Simulation summary

compound	space group	functional	result
TiV2Pt	Ama2, orthorhombic	r2SCAN	average Ti Bader charge 1.19 e; average V Bader charge 0.64 e; average Pt Bader charge -2.46 e
Ti6CoIr5	Cmmm, orthorhombic	r2SCAN	theoretical band gap including spin-orbit coupling 0.00 eV
W3Ir5	Cmmm, orthorhombic	r2SCAN	Fermi-level density of states 0.57 per eV per atom
Ag4CuCl5	R3m	r2SCAN+SOC	SOC-induced valence-band spin splitting 0.00 meV; CB spin splitting 0.00 meV